DFT results

α-cristobalite SiO2(101) surface with 4.9 single silanol groups per nm², band of the antisymmetric N-C stretch of CH2 bonded to C and N (mixed with the rock of CH3 bonded to C; 3 modes per cell) at the reacting site after the step O-H* + Hf(NEt2)4 → O-Hf(NEt2)3* + HNEt2, supercell cross-section 1.6 nm²; rev-vdW-DF2 (remark: not checked against measurements; the product may have lower forms); out-of-plane IR intensity per cell: 36 km/mol